r2SCAN meta-GGA run on hexagonal AlN [P6_3mc], hexagonal wurtzite, shear plane (11-22), shear direction [11-2-3], cell otherwise free to deform finished: E_strain at shear strain γ = 15.8% = 94.1 meV atom⁻¹, E_strain at shear strain γ = 17.5% = 109.7 meV atom⁻¹